Calculated properties

HSE06+D3 predicts that CaClI (#12) (+3% axial strain along [001] at fixed cross-section) has a frequency of the lowest Γ-point optical mode (negative values denote imaginary frequencies) of 44.78 1/cm. HSE06+BSE gives hafnium(IV) silicate (HfSiO4) (#141) ((110) in-plane biaxial strain of -2%) an electron–hole binding energy of the lowest direct excitonic state of 1.011 eV, an energy of the lowest optically active exciton of 6.566 eV and an index of refraction n at a wavelength of 589 nm accounting for electron-hole attraction of 2.005. r²SCAN gives CaGeHIn (#156) an effective mass of electrons of 0.28 mₑ. EAM (force field) predicts that Al2PdPt3Zr2 (#156) (remark: doubtful: it relaxed to a cell whose proportions differ from the given one's by over 8%) has a frequency of the lowest Γ-point optical mode (negative values denote imaginary frequencies) of 43.79 1/cm. HSE06 gives AgBr8CuGa2 (#5) an effective mass of electrons of 0.45 mₑ. HSE06 predicts that FeTi3 (#71) has a calculated band gap E_g of 0.00 eV. HISS+SOC gives AlNO4 (#4) (remark: without LO-TO splitting) a highest Γ-point phonon frequency of 1270 1/cm. BEEF-vdW gives H2Hg2O3 (#164) a cell volume per atom of 13.3 A^3/atom.